Crystal & Symmetry & System & observed & Functional & Remark & Result \\
\hline
AlTiRh$_2$ & Fm$\bar{3}$m, #225 & (211) facet & - & r2SCAN & - & γ$_{surf}$ 2.11 J/m2 \\
Sr$_9$Sb$_2$Se$_6$ & P$\bar{3}$1m, #162 & - & - & r2SCAN+rVV10 & - & net magnetization 0.00 μ_B/atom \\
Ca$_5$Sb$_3$F & P6$_3$/mcm, #193 & - & - & r2SCAN & - & calculated E$_g$ (direct) 0.31 eV \\
BP containing 10^18.43 Be atoms/cm³, grown at 1100 °C and anion richness 0.5 (0 = anion-poor, 1 = anion-rich) & - & - & - & VASP (PBEsol with hybrid band edges) & in holes, at the solubility limit & log10 of the maximum achievable doping in cm⁻³ 18.64 \\
NaGeSbTe$_3$ & P3m1, #156 & - & - & the study of doping limits (r2SCAN+rVV10, against HSE06's band edges) & - & n-type pinning energy below the CBM 0.82 eV; Fermi-level limit for hole doping, measured upward from the top of the valence band 0.28 eV \\
CuSe$_3$Br & Pmna, #53 & - & CuSe3Br (phase not stated): optical gap 2.0 eV (single crystal, 298 K, approximate value, spectral reflectance) & HSE06 & - & calculated electronic band gap 1.83 eV \\
CuAl2-type iron distannide & - & (110) facet & - & RPBE & - & RPBE adsorption energy of C 2.47 eV; RPBE adsorption energy of O -0.04 eV; ΔE_C* − ΔE_O* (RPBE) 2.51 eV \\
BeAu2I4 & I41/a & - & - & an optimally tuned hybrid with spin-orbit coupling & - & calculated electronic band gap 3.74 eV \\
Al$_3$LiB$_2$O$_8$ & P2$_1$/c, #14 & - & - & r2SCAN & - & net magnetization 0.00 μ_B/atom \\
ZnTi$_2$N MAX phase & - & compare: structure & - & LDA against the same structure & - & total energy in the local density approximation minus that of the lower structure in the attempt's report 52 meV per atom \\
MgZrAl2 & P4/mmm & (211) surface & - & r2SCAN & - & γ$_{surf}$ 1.60 J/m2 \\
DyCoSi3 & I4mm & - & - & r2SCAN & - & enthalpy of formation -0.62 eV atom⁻¹ \\